NbPd<sub>14</sub>Al (No. 123); r2SCAN; electronic DOS in a window of about ±0.4 eV centered on the Fermi energy 0.910 states/eV per atom
NbGeAs (No. 129); HSE06; electronic DOS in a window of about ±0.4 eV centered on the Fermi energy 0.210 states/eV per atom
Ni6Zn2C (P4/mmm); LDA; electronic DOS in a window of about ±0.4 eV centered on the Fermi energy 0.631 states/eV per atom
AlInB4SbAs5 (Cm); r2SCAN (remark: doubtful); electronic DOS in a window of about ±0.4 eV centered on the Fermi energy 0.151 states/eV per atom
Y<sub>6</sub>BiO<sub>12</sub> (No. 148), N<sub>O</sub> (4-fold site), 4.17% N; r2SCAN+D3(BJ)+SOC; electronic DOS in a window of about ±0.4 eV centered on the Fermi energy 0.077 states/eV per atom
In2GaTe2Se (I4mm), neutral Se-on-Ga antisite, 30-atom cell; MS1; electronic DOS in a window of about ±0.4 eV centered on the Fermi energy 0.394 states/eV per atom
kingstonite (Rh<sub>3</sub>S<sub>4</sub>), Rh<sub>S</sub> (q = 0) (site 2 of 4), 42-atom cell; PBEsol; electronic DOS in a window of about ±0.4 eV centered on the Fermi energy 0.334 states/eV per atom
Sr<sub>2</sub>LaRh (No. 8); HSE06; electronic DOS in a window of about ±0.4 eV centered on the Fermi energy 0.672 states/eV per atom
RuRh<sub>2</sub>Al<sub>3</sub> (No. 123); r2SCAN+rVV10+SOC; electronic DOS in a window of about ±0.4 eV centered on the Fermi energy 0.275 states/eV per atom
3R-lithium titanium disulfide (No. 166), Li<sub>Ti</sub> (q = 0), 52-atom cell; PBEsol; electronic DOS in a window of about ±0.4 eV centered on the Fermi energy 0.420 states/eV per atom
D022 titanium trialuminide, Sb<sub>Ti</sub>, 11.1% Sb; r2SCAN; electronic DOS in a window of about ±0.4 eV centered on the Fermi energy 0.382 states/eV per atom
Ti<sub>5</sub>Al (No. 65); vdW-DF2; electronic DOS in a window of about ±0.4 eV centered on the Fermi energy 1.395 states/eV per atom
RuCo<sub>6</sub> (No. 166), Ni<sub>Ru</sub>, 25% Ni; BEEF-vdW; electronic DOS in a window of about ±0.4 eV centered on the Fermi energy 1.208 states/eV per atom; spin polarization near the Fermi level -50.63 %; net spin magnetisation per cell 39.23 μ_B; highest spin magnetic moment among all atomic sites 1.673 μ_B
Ba<sub>2</sub>Pd<sub>6</sub>SiP (No. 166); PBEsol; electronic DOS in a window of about ±0.4 eV centered on the Fermi energy 0.367 states/eV per atom
LaAu<sub>10</sub>Ag<sub>2</sub> (No. 2); WC; electronic DOS in a window of about ±0.4 eV centered on the Fermi energy 0.296 states/eV per atom
Y<sub>4</sub>AsP<sub>2</sub> (No. 11); HSE06; electronic DOS in a window of about ±0.4 eV centered on the Fermi energy 0.452 states/eV per atom
Ti<sub>2</sub>Sn (No. 194), Lu<sub>Ti</sub> (11-fold site), 25% Lu; PBEsol; electronic DOS in a window of about ±0.4 eV centered on the Fermi energy 0.985 states/eV per atom
copper(II) aluminate (No. 227); PBEsol; electronic DOS in a window of about ±0.4 eV centered on the Fermi energy 0.485 states/eV per atom; spin polarization near the Fermi level -70.19 %; highest spin magnetic moment among all atomic sites 0.632 μ_B
Rh<sub>3</sub>Se<sub>8</sub> (No. 148); vdW-DF-cx; electronic DOS in a window of about ±0.4 eV centered on the Fermi energy 0.320 states/eV per atom
SnZnGe<sub>2</sub>O<sub>6</sub> (No. 146); r2SCAN+D3(BJ)-ATM; electronic DOS in a window of about ±0.4 eV centered on the Fermi energy 0.115 states/eV per atom
Al<sub>8</sub>C<sub>3</sub>N<sub>4</sub> (No. 166), Sn<sub>Al</sub> (next to 1 C and 3 N), 1 in 24; HSE06; electronic DOS in a window of about ±0.4 eV centered on the Fermi energy 0.038 states/eV per atom
TiNb<sub>2</sub>WAl<sub>12</sub> (No. 35), W<sub>Nb</sub> (q = 0) (site 2 of 2), 48-atom cell; PBEsol; electronic DOS in a window of about ±0.4 eV centered on the Fermi energy 0.242 states/eV per atom
Ca<sub>4</sub>Au<sub>5</sub>Si<sub>3</sub> (No. 8), V<sub>Au</sub> (q = 0) (site 3 of 5), 36-atom cell; HSE06 (remark: doubtful: the average over energy may be far from the value at the Fermi level itself, and can even change the other way); electronic DOS in a window of about ±0.4 eV centered on the Fermi energy 0.251 states/eV per atom
Pd2P (P31m), Cu substituting for Pd (11-fold site), 1 in 18; WC; electronic DOS in a window of about ±0.4 eV centered on the Fermi energy 0.503 states/eV per atom
Fe<sub>3</sub>Co (No. 129), V<sub>Fe</sub> (q = 0) (site 2 of 3), 32-atom cell; r2SCAN+rVV10; electronic DOS in a window of about ±0.4 eV centered on the Fermi energy 0.483 states/eV per atom; spin polarization near the Fermi level -47.05 %; net spin magnetisation per cell 76.81 μ_B; highest spin magnetic moment among all atomic sites 3.006 μ_B
CaRu<sub>2</sub>P<sub>2</sub> (No. 139), Mg<sub>Ca</sub>, 1 in 5; HSE06; electronic DOS in a window of about ±0.4 eV centered on the Fermi energy 0.229 states/eV per atom
AgCu<sub>3</sub>Au<sub>4</sub>Sn<sub>4</sub> (No. 12); SG4; electronic DOS in a window of about ±0.4 eV centered on the Fermi energy 0.311 states/eV per atom
Ta<sub>2</sub>MoAlN<sub>2</sub> (No. 129), Ga<sub>Al</sub>, 1 in 8; HSE06; electronic DOS in a window of about ±0.4 eV centered on the Fermi energy 0.230 states/eV per atom
Al<sub>4</sub>Hf<sub>2</sub>NbC<sub>6</sub> (No. 166), Hg<sub>Al</sub> (4-fold site), 1 in 16; PBEsol; electronic DOS in a window of about ±0.4 eV centered on the Fermi energy 0.212 states/eV per atom
diiron silicide (No. 164), Ga<sub>Si</sub>, 1 in 12; BEEF-vdW; electronic DOS in a window of about ±0.4 eV centered on the Fermi energy 0.661 states/eV per atom; spin polarization near the Fermi level 26.98 %; net spin magnetisation per cell 23.28 μ_B; highest spin magnetic moment among all atomic sites 2.523 μ_B
TiVMo<sub>2</sub>N<sub>4</sub> (No. 156), Sn<sub>V</sub>, 1 in 4; HSE12s (remark: doubtful: the cells may differ in a second way, such as a distortion that only some of them made, so their differences needn't come from the stated change); electronic DOS in a window of about ±0.4 eV centered on the Fermi energy 0.305 states/eV per atom
NbBSe (No. 166), V<sub>B</sub> (q = 0), 24-atom cell; optB88-vdW; electronic DOS in a window of about ±0.4 eV centered on the Fermi energy 0.310 states/eV per atom